HSE run on luzonite Ga3AlAs4 (space group P-43m), Sb on As's site, an ordered alloy, with the pure elements as reservoirs (remark: not checked against measurements) finished: formation energy for EF in the middle of the band gap = 0.74 eV, most stable charge state with the Fermi level at midgap = 0.00 e, energy of formation for net charge 0 with the electron chemical potential at the VBM = 0.74 eV
r²SCAN ΔSCF run on amorphous In-Ga-Zn oxide (In:Ga:Zn = 1:3:6), Zn atom (with a share of the trapped electrons; neighbours O at 1.91, 1.96 and 2.48 Å; nearest metal Ga at 2.51 Å; 1.54 Å from the defect) at an O vacancy holding one H (charge -1; as H on metal; the missing O was bonded to 1 In, 1 Ga and 2 Zn; nearest metals Zn at 1.5 Å, Ga at 1.7 Å, Zn at 2.0 Å, In at 2.6 Å and Ga at 3.5 Å) (remark: not checked against measurements; a learned potential made the glass; metals trap two of the electrons, and in HSE06 such forms are almost never as stable as charge +1; without the cell's charged background, about 0.2 eV higher per unit of positive charge) finished: core-electron binding energy shift ΔCEBE of Zn 2p from the Zn mean in the defect-free film = 0.31 eV